MnTiGeO5 (space group Pnnm) by r²SCAN+U, with HSE06's ε∞ => top of the phonon spectrum at Γ with the LO–TO correction applied 924 1/cm